Computed values

Crystal; Symmetry; System; Functional; Remark; γ (relative to bulk and molecular H₂) [J/m^2]
SnGe₃; Cmcm, orthorhombic; (001) face, 4.2 Å layer with hydrogen surface passivation; DFT-r2SCAN; -; 0.342
hexagonal diamond silicon; P6₃/mmc, hexagonal; (101̄1) face, 10.3 Å layer with hydrogen surface passivation; DFT (LDA); doubtful: it includes the strain energy of another functional's geometry; 0.219
SnGe₂; Imma, orthorhombic; (110) face, 8.0 Å layer with hydrogen surface passivation; DFT-PBEsol; -; 0.381
Ge₅Si; C2/m, monoclinic; (110) face, 7.6 Å layer with hydrogen surface passivation; DFT-PBEsol; -; 0.369